Calculated properties

Ti3SiC, (001) film, about 12 Å thick (on the ordered crystal's own axes), with Nb for the outermost Ti by PBEsol -> mean NN distance 2.180 Å, distance between the outermost atomic planes 10.62 Å, shortest interatomic distance between a substituted site and the remainder of the film 2.051 Å
BaZrN2 (100) (space group P4/nmm, no. 129), 10.3 Å film by HSE06 -> mean NN distance 2.192 Å, distance between the top and bottom atomic planes of the slab 8.272 Å, shortest nearest-neighbor distance 1.940 Å
ZrPtGe (11-20) (space group P63mc, no. 186), 4.3 Å film by r2SCAN -> mean NN distance 2.628 Å, distance between the top and bottom atomic planes of the slab 2.766 Å, shortest nearest-neighbor distance 2.593 Å
CaInO2Cl (100) (space group C2/m, no. 12), 16.2 Å film by HSE06 -> mean NN distance 2.258 Å, distance between the top and bottom atomic planes of the slab 14.79 Å, shortest nearest-neighbor distance 2.049 Å